TASK run on tungsten ditelluride (WTe2) [P-6m2, No. 187], (0001) plane strained biaxially by -1.5%, remaining dimensions unchanged finished: electron effective mass = 0.46 m_e
HSE06 run on MgZn5S6 [C222, No. 21], lattice parameters set to MgCd5S6 values finished: electron effective mass = 0.19 m_e
PBEsol run on K2ZnSnSe4 [I-42m, No. 121] (remark: doubtful) finished: electron effective mass = 0.45 m_e
TASK run on AlGaS2Te [P4_3, No. 78] (remark: doubtful) finished: electron effective mass = 1.04 m_e